Calculated properties

| Formula | Space group | Case | Theory | Remark | Result |
|---|---|---|---|---|---|
| a-InGaZnO<sub>4</sub> | - | O atom (bonded to 1 In, 1 Ga and 1 Zn at 1.82 to 2.13 Å), defect-free, quenched sample 4 | LAK on r²SCAN geometries | such values missed their lab check; a learned potential made the glass | NQCC C_Q for ¹⁷O 4.63 MHz |
| TiAlN2 | I41/amd | Cu migration by the interstitial mechanism, an ordered alloy | PBEsol on r²SCAN geometries | not checked against measurements | barrier to long-range 3D migration 0.99 eV; solution energy at the highest saddle point, relative to bulk Cu 8.55 eV |